Calculated properties

Calculations on the reaction O-Sb(OEt)2* + H2O → O-Sb(OH)(OEt)* + EtOH (co-reactant's ligand exchange; following O-H* + Sb(OEt)3 → O-Sb(OEt)2* + EtOH; the grafted Sb is bonded to one O of the surface) on α-cristobalite SiO2(101) with 4.9 single silanols per nm² (1.63 nm² cell) with HSE06-D3(BJ)//r2SCAN+rVV10 (remark: r2SCAN+rVV10 missed its lab check on barriers) yield an activation barrier (from the adsorbed state) of 1.02 eV, a transition-state energy (relative to the separated reactants) of 0.25 eV, a reverse barrier (from the adsorbed products) of 0.05 eV and an overall barrier (largest rise from any state to a later one, desorption included) of 1.04 eV.